First-principles data

| Formula | Space group | Functional | Shear modulus of elasticity [GPa] | Modulus of elasticity [GPa] |
|---|---|---|---|---|
| CdCo15C16O48 | R-3, no. 148 | r2SCAN+U | 59 | 154 |
| TlTi2C MAX phase | - | DFT-PBEsol | 97 | 237 |